Task: estimate the r²SCAN result for CZTS (I-42m, No. 121) (under uniaxial strain of +2.25% in the [100] direction).
Answer: total energy per atom referenced to zero strain 1.666 meV atom⁻¹ and tension-positive uniaxial stress 1.225 GPa

Q: What does rigid-ion Morse (force field) give for Mg5ZnO6 (R32) (+1% biaxial strain in the (0001) plane, other dimensions held)?
A: The total energy per atom referenced to zero strain is 2.161 meV atom⁻¹ and the average in-plane stress (tensile positive) is 3.002 GPa.

Q: What does LDA give for InGeS3 (C2/m, No. 12) (biaxial ε_∥ = -1%, (001) plane)?
A: The total energy per atom referenced to zero strain is 0.909 meV atom⁻¹ and the average in-plane stress (tensile positive) is -0.703 GPa.

Task: estimate the r²SCAN result for Al4N3P (Cm, No. 8) (+2.25% [010]/[100] shear strain).
Answer: total energy per atom referenced to zero strain 1.822 meV atom⁻¹ and stress in shear 2.059 GPa

Task: estimate the HSE06 result for PbSiGe6 (I-4, No. 82) ((001) in-plane biaxial strain of +3%, no out-of-plane cell relaxation).
Answer: total energy per atom referenced to zero strain 19.45 meV atom⁻¹ and average in-plane stress (tensile positive) 3.980 GPa

Q: What does r²SCAN+D4 give for In4P3Sb (Amm2) (+0.75% biaxial strain in the (100) plane)?
A: The total energy per atom referenced to zero strain is 1.082 meV atom⁻¹ and the average in-plane stress (tensile positive) is 0.843 GPa.

Q: What does MACE-MPA-0+D3(BJ) (machine-learned potential) give for MgYScHfO6 (R3) (-2.4% biaxial strain in the (0001) plane)?
A: The total energy per atom referenced to zero strain is 14.49 meV atom⁻¹ and the average in-plane stress (tensile positive) is -8.127 GPa.

Task: estimate the PBEsol result for NaAg4Cl5 (I4/mmm, No. 139) (+1.5% [001] uniaxial strain, lateral dimensions fixed).
Answer: total energy per atom referenced to zero strain 0.995 meV atom⁻¹ and tension-positive uniaxial stress 1.003 GPa

Task: estimate the r²SCAN result for tetragonal YNbO4 (I41/a) (+2.4% biaxial strain in the (001) plane).
Answer: total energy per atom referenced to zero strain 14.24 meV atom⁻¹ and average in-plane stress (tensile positive) 7.286 GPa

Task: estimate the GFN1-xTB (tight binding) result for zinc-blende indium phosphide (F-43m, No. 216) (biaxial ε_∥ = +1%, (110) plane).
Answer: total energy per atom referenced to zero strain 1.833 meV atom⁻¹ and average in-plane stress (tensile positive) 1.110 GPa

Q: What does LDA give for Bi2OS2 (Ibam, No. 72) (+4.5% [100]/[001] shear strain)?
A: The total energy per atom referenced to zero strain is 2.499 meV atom⁻¹ and the stress in shear is 0.911 GPa.

Task: estimate the r²SCAN result for Zn7Se4S2Te (Cm) (+5.4% shear strain between [001] and [010]).
Answer: total energy per atom referenced to zero strain 8.634 meV atom⁻¹ and stress in shear 2.273 GPa